Computed values

elemental silicon-I, Ge_{Si}–Zn_{Si} center, charge 0, spin 1, about Cs symmetry, nucleus: Si with 3 Si at 2.33 to 2.35 Å and 1 Zn at 2.44 Å, 3.92 Å from the atom with the most spin, mean of 2 alike; hybrid DFT (HSE06) (remark: the ground state is unsure); site spin magnetisation (Voronoi-cell integration): 0.230 electrons; atomic s spin population ρ_s (PAW sphere): 0.010 electrons; spin-up minus spin-down p occupation in the atom's PAW sphere: 0.094 electrons; d contribution to the site's PAW-sphere spin magnetisation: 0.003 electrons